Calculations on the (21-31) silicon(IV) oxide surface (R-3, No. 148) with r2SCAN+rVV10 yield an ionization energy of 8.69 eV. Experiment gives SiO2 (amorphous) an ionisation energy of 9.4 eV. Calculations on TiV2Ge (P42/mmc) with r²SCAN yield a largest atomic moment of 1.41 μB, a magnetisation of 0.00 T, a size of the spin polarisation at Fermi level of 0.00 % and a lead of parallel spins over the best other order of -35 meV per magnetic atom. With GGA-PBEsol, we obtain for the (20-21) B3 Fe7 surface (P6_3mc, No. 186) a surface energy of 3.18 J/m2. Calculations on Al5 Fe2 (P4/mmm, No. 123) with r²SCAN yield a bulk modulus of 106 GPa. Calculations on Cr2 S1 Se2 (P-1, No. 2) with r2SCAN+rVV10 yield a bulk modulus of 69 GPa. Calculations on ZnSnSe2 (P21/m) with r2SCAN+rVV10 yield a volume of 25.0 Å³/atom. Calculations on Ge1 O4 V1 (Cmmm, No. 65) with HSE06, on the structure from r2SCAN+U, of the electrons alone, at long wavelengths yield a refractive index of 2.336 and a birefringence of 0.280. Calculations on Co2 Ti1 Zn1 (Fm-3m, No. 225) with r²SCAN yield a net magnetic moment of 0.00 μB/atom. With r²SCAN, we obtain for Fe6 Mn2 Ta1 (Cmc2_1, No. 36) a net magnetic moment of 1.88 μB/atom. With r²SCAN, we obtain for Ge1 N4 Si2 (I-42d, No. 122) a net magnetic moment of 0.00 μB/atom. Calculations on radium diiodide (Fm-3m, No. 225) with HSE yield a theoretical band gap of 4.59 eV. Calculations on Ni3ScF15 (P-1) (no spin) with r²SCAN yield a theoretical band gap of 0.00 eV. With r2SCAN+rVV10, we obtain for In1 Sb1 Sn1 (Cm, No. 8) (spin-unpolarized) a theoretical band gap of 0.00 eV. Calculations on ScTi2Se6 (P-31m) with r2SCAN+rVV10 yield a shear modulus of 20 GPa and a Young's modulus of 51 GPa. Calculations on Cu2CrO5 (I41/a) with r2SCAN+U yield a net magnetic moment of 0.00 μB/atom. With r²SCAN, we obtain for the (111) Cr2 Ir3 Mn2 Pt1 surface (P-4m2, No. 115) a surface energy of 2.39 J/m2.